First-principles data

According to r²SCAN, the V_Ti–F complex in Si2Ti [Fddd] (1 Si and 1 Ti around the fluorine atom) (remark: not checked against measurements) has an interstitial F–vacancy binding energy without zero-point correction (positive = attractive) of 1.81 eV and a vacancy trapping energy of interstitial fluorine with zero-point correction (positive when trapping is favorable) of 1.81 eV.
According to r2SCAN+rVV10 on rescaled r2SCAN geometries, the V_Co–F complex in AlCo [Pm-3m] (1 Co and 4 Al around the fluorine atom) (remark: not checked against measurements; run without spin, though r2SCAN would give the crystal moments) has an interstitial F–vacancy binding energy without zero-point correction (positive = attractive) of 2.85 eV and a vacancy trap binding energy for the fluorine interstitial (attraction positive, r2SCAN ZPVE included) of 2.90 eV.
According to r²SCAN, the V_Ni–F complex in AlNi [Pm-3m] (F in 2-fold Al coordination) (remark: not checked against measurements) has an interstitial F–vacancy binding energy without zero-point correction (positive = attractive) of 2.01 eV and a vacancy trapping energy of interstitial fluorine with zero-point correction (positive when trapping is favorable) of 2.03 eV.
At the RPBE on rescaled r2SCAN geometries level, the V_Al–F complex in Al2Au [Fm-3m] (F in 1-fold Al coordination) (remark: not checked against measurements) shows an interstitial F–vacancy binding energy without zero-point correction (positive = attractive) of 0.77 eV.
At the r²SCAN level, the V_Ti–F complex in Al3Ti [I4/mmm] (F in 3-fold Al coordination) (remark: not checked against measurements) shows an interstitial F–vacancy binding energy without zero-point correction (positive = attractive) of 1.61 eV and a vacancy trapping energy of interstitial fluorine with zero-point correction (positive when trapping is favorable) of 1.63 eV.
According to PBEsol on rescaled r2SCAN geometries, the V_Ir–F complex in IrO2 [P42/mnm] (F environment: 2 Ir + 1 O, off-lattice host O) (remark: not checked against measurements) has an interstitial F–vacancy binding energy without zero-point correction (positive = attractive) of 1.15 eV and a vacancy trap binding energy for the fluorine interstitial (attraction positive, r2SCAN ZPVE included) of 1.16 eV.
According to r2SCAN+rVV10 on rescaled r2SCAN geometries, the V_N–F complex in NW [Pm-3m] (4 W and 8 N around the fluorine atom) (remark: not checked against measurements; the lowest interstitial has a host atom off its site, which may take a high barrier to reach; in the undisturbed crystal it would dissolve less, bind to vacancies much more strongly and perhaps move faster) has an interstitial F–vacancy binding energy without zero-point correction (positive = attractive) of 3.32 eV and a vacancy trap binding energy for the fluorine interstitial (attraction positive, r2SCAN ZPVE included) of 3.32 eV.
According to r²SCAN, F trapped at a vacancy of Mo in Mo3Si [Pm-3n] (F next to 3 Mo and 3 Si) (remark: not checked against measurements) has an interstitial F–vacancy binding energy without zero-point correction (positive = attractive) of 3.32 eV and a vacancy trapping energy of interstitial fluorine with zero-point correction (positive when trapping is favorable) of 3.35 eV.
According to PBEsol on rescaled r2SCAN geometries, F trapped at a vacancy of Al in OsAl [Pm-3m] (F next to 2 Al, one Os atom moved from its own site to a site of Al) (remark: not checked against measurements; the lone vacancy reconstructs, with one Os atom moved from its own site to a site of Al) has an interstitial F–vacancy binding energy without zero-point correction (positive = attractive) of 3.36 eV and a vacancy trap binding energy for the fluorine interstitial (attraction positive, r2SCAN ZPVE included) of 3.39 eV.
According to PBEsol on rescaled RPBE geometries, F trapped at a vacancy in Co [Fm-3m] (ferromagnetic, F next to 9 Co) (remark: not checked against measurements) has an interstitial F–vacancy binding energy without zero-point correction (positive = attractive) of 2.65 eV and a vacancy trapping energy of interstitial fluorine (ZPE from RPBE, positive if trapping is favorable) of 2.70 eV.
According to r²SCAN, F trapped at a vacancy in Cu [Fm-3m] (F next to 12 Cu) (remark: not checked against measurements; it has a very soft mode at the vacancy, so its vibrations are rough) has a vacancy trapping energy of interstitial fluorine with zero-point correction (positive when trapping is favorable) of 2.12 eV.
At the PBEsol on rescaled r2SCAN geometries level, the V_Al–F complex in Al2Cu [I4/mcm] (F in 2-fold Al coordination) (remark: not checked against measurements) shows an interstitial F–vacancy binding energy without zero-point correction (positive = attractive) of 0.62 eV and a vacancy trap binding energy for the fluorine interstitial (attraction positive, r2SCAN ZPVE included) of 0.63 eV.